{"compound": "Ge2 Rh3 Zr1", "space_group": "P6₃/mmc, hexagonal", "method": "DFT-r2SCAN", "magnitude of CQ(Ge) [MHz]": 32.8, "maximum germanium nuclear quadrupole resonance (NQR) frequency [MHz]": 5.46}
{"compound": "Mn5(TeO3)4Cl2", "space_group": "P21/c", "method": "r2SCAN+U+rVV10 shifted to the HSE06 gap", "index of refraction at 589 nm along a principal axis tilted 8° from a": 1.99, "refractive index (589 nm, nearly ⊥ ab plane)": 2.10, "refractive index for 589 nm light polarised parallel to the b-axis": 2.11}
{"compound": "Ca2 Ir1 Si2", "space_group": "C2/m, monoclinic", "method": "DFT-r2SCAN", "optical dielectric constant (real part, 633 nm)": 6.2, "ε″(633 nm)": 14}
{"compound": "Mg8 Zn1", "space_group": "I4/mmm, tetragonal", "method": "DFT-r2SCAN", "Zn 3d orbital occupancy per atom": 10, "occupied Zn 3d band centre relative to EF [eV]": -7.36}
{"compound": "Ca3ZnGa2", "space_group": "P4/mmm", "method": "DFT-r2SCAN", "mean Ca Bader volume [Å3]": 15.0, "mean Zn Bader volume [Å3]": 32.7, "mean Ga Bader volume [Å3]": 34.1}
{"compound": "Gd1 O8 Sc1 V2", "space_group": "I4̄m2, tetragonal", "method": "DFT-r2SCAN", "magnetization M [Bohr magnetons per atom]": 0.58}
{"compound": "KCeHg2Br8", "space_group": "P-1", "method": "r2SCAN+rVV10", "E_f [eV/atom]": -1.27}
{"compound": "Au1 Cu1 Sb2", "space_group": "Amm2, orthorhombic", "method": "DFT-r2SCAN", "DOS at the Fermi level [per eV per atom]": 0.29}